A Mg-on-Si substitution in 4H-SiC (lowest formation energy configuration for each q) was studied in HSE06 hybrid DFT (remark: not checked against measurements), where its lowest principal value of the elastic dipole (positive if it expands the crystal) (charge 0) equals 8.9 eV, its middle principal value of the elastic dipole (positive if it expands the crystal) (charge 0) equals 8.9 eV and its highest principal value of the elastic dipole (positive if it expands the crystal) (charge 0) equals 14.9 eV.
Within HSE06 hybrid DFT, a complex of a Si-on-Hf substitution and a N-on-O substitution in monoclinic HfO2 (space group No. 14) (lowest formation energy configuration for each q) (remark: not checked against measurements) is found to have a lowest principal value of the elastic dipole (positive if it expands the crystal) (charge -1, Fermi level at the valence band top) of -3.5 eV, a middle principal value of the elastic dipole (positive if it expands the crystal) (charge -1, Fermi level at the valence band top) of 1.8 eV and a highest principal value of the elastic dipole (positive if it expands the crystal) (charge -1, Fermi level at the valence band top) of 8.5 eV.
Within DD-r2SCAN, a Mg-on-Al substitution in θ-Al2O3 (space group No. 12) (lowest formation energy configuration for each q) (remark: not checked against measurements) is found to have a lowest principal value of the elastic dipole (positive if it expands the crystal) (charge -1, Fermi level at the valence band top) of 6.0 eV, a middle principal value of the elastic dipole (positive if it expands the crystal) (charge -1, Fermi level at the valence band top) of 6.4 eV and a highest principal value of the elastic dipole (positive if it expands the crystal) (charge -1, Fermi level at the valence band top) of 8.7 eV.
A Ta-on-Ga substitution in wurtzite GaN (lowest formation energy configuration for each q) was studied in HSE06 hybrid DFT (remark: not checked against measurements), where its lowest principal value of the elastic dipole (positive if it expands the crystal) (charge +2, Fermi level at the valence band top) equals 3.1 eV, its middle principal value of the elastic dipole (positive if it expands the crystal) (charge +2, Fermi level at the valence band top) equals 11.0 eV and its highest principal value of the elastic dipole (positive if it expands the crystal) (charge +2, Fermi level at the valence band top) equals 11.0 eV.
Within DD-r2SCAN, a P-on-N substitution in beta-Si3N4 (lowest formation energy configuration for each q) (remark: not checked against measurements) is found to have a lowest principal value of the elastic dipole (positive if it expands the crystal) (charge +2, Fermi level at the valence band top) of -1.0 eV, a middle principal value of the elastic dipole (positive if it expands the crystal) (charge +2, Fermi level at the valence band top) of 30.7 eV and a highest principal value of the elastic dipole (positive if it expands the crystal) (charge +2, Fermi level at the valence band top) of 30.7 eV.